DFT results

At the r2SCAN with HSE06 band edges level, the Zr/Ga₂AsSb(001) contact (remark: this method failed a lab check: a barrier's change between two contacts on one III–V crystal; this method failed a lab check: a barrier's change between two nitrides or other such compounds on Si or Ge) shows an n-SBH of 0.0229 eV and a p-SBH of 0.389 eV.
According to r2SCAN+rVV10, the fcc Rh(111)/tetragonal BAsO₄(100) interface, coincidence cell 2 (remark: this method failed a lab check: work of separation) has a work of separation (WoS) of 0.460 J m⁻².
According to r2SCAN with HSE06 band edges, Ti₃Cd/ZrO₂ (remark: a learned potential made the glass; doubtful) has a p-SBH of 4.21 eV.
According to r2SCAN+rVV10 with HSE06 band edges, I4/mmm Sr2ZnN2(001) on Pnma CaH2(011) has a valence band offset Ev(Sr₂ZnN₂) − Ev(CaH₂) of 1.32 eV and a conduction band offset Ec(Sr₂ZnN₂) − Ec(CaH₂) of -1.19 eV.
At the r2SCAN+rVV10 level, the cubic FeCo(110)/cubic SiGe(110) interface shows a closest atomic contact across the interface of 2.25 Å and an interface dipole of 0.381 eV.
At the r2SCAN level, Sr2AlSbO6 (Fm-3m) shows a ΔEf of -2.79 eV per atom.
According to r2SCAN+rVV10, F-43m BeTe(110) on P-43m Cu3VSe4(110) has a work of separation (WoS) of 0.700 J m⁻², a closest atomic contact across the interface of 2.32 Å and an interface dipole of 0.399 eV.
At the r2SCAN+rVV10 with HSE06 band edges level, the HfO₂(100) (polar orthorhombic hafnia structure)/Cr(110) interface shows an n-SBH of 1.84 eV.